Simulation summary

## In2Ga2AlP5 (R3m, rhombohedral), (11-20) surface, 6.0 Å film
PBEsol results
valence band maximum below the vacuum level: 5.4 eV

## WMoS4, In_Mo center in a sheet, under +1% of biaxial strain in its plane, 16.7% In
PBE results
valence band maximum below the vacuum level: 5.3 eV

## EuMnO2 (R-3m, rhombohedral)
WC results
remark: not the ground state; doubtful
electronic density of states near the Fermi level (within about 0.2 eV): 0.454 states/eV per atom
average Fermi velocity: 1.105 10⁵ m/s
spin polarization around the Fermi energy: 99.78 %
largest on-site spin moment: 6.549 μB

## ScInN2 (R-3m, rhombohedral), neutral v_In center, 28-atom cell
r²SCAN results
remark: doubtful: the moment doesn't fit the electron count, so bands are partly filled on this k-mesh
total magnetic moment per cell: 2.704 μB
largest on-site spin moment: 0.306 μB

## zinc-blende SiGe (F-43m, cubic), (110) surface, 15.9 Å film, hydrogen-capped
PBE results
valence band maximum below the vacuum level: 4.5 eV

## Ge3C (P3m1, trigonal), (11-20) surface, 7.1 Å film
LDA results
mean distance to the closest neighbouring atom: 2.062 Å
distance between the top and bottom atomic planes of the slab: 6.813 Å
minimum nearest-neighbour distance: 1.892 Å

## elpasolite Rb2KGaF6 (Fm-3m, cubic), Tl_K center, 1 in 4
PBE0@PBE results
calculated largest Eg near the Fermi energy: 6.796 eV
calculated E_LUMO − E_HOMO: 6.796 eV

## PtCoOSe (R3m, rhombohedral), (11-20) surface, 6.1 Å film
PBEsol results
surface formation energy: 0.8 J/m2